Compound	Space group	System	Theory	Mean outward relaxation of the nearest neighbours around the defect [Å]	Maximum atomic displacement in the host lattice [Å]
In3GaSe4	#156	neutral Se vacancy (site 2 of 4), 32-atom cell	PBE+D3(BJ)	-0.276	0.281
LaMnSi2	#63	neutral La vacancy, 32-atom cell	PBEsol	-0.040	0.102
BeGeAsP	#6	neutral Be-on-Ge antisite defect (site 2 of 2), 32-atom cell	PBE	-0.172	0.224
MnCoNi6	#123	neutral Mn-on-Ni antisite defect (next to 4 Mn and 8 Ni), 32-atom cell	PBEsol	0.005	0.021
beta-diniobium nitride	-	neutral N vacancy (site 2 of 2), 27-atom cell	PBEsol	0.014	0.039
Ti3WAl8	#38	neutral Al-on-Ti antisite defect (site 3 of 3), 36-atom cell	r2SCAN	-0.015	0.094
ZnAl2O4 spinel	Fd-3m	neutral O vacancy, 28-atom cell	LDA	-0.092	0.440
HfW2Ti5C8	C2/m	neutral Ti vacancy (site 3 of 3), 32-atom cell	r2SCAN	0.099	0.116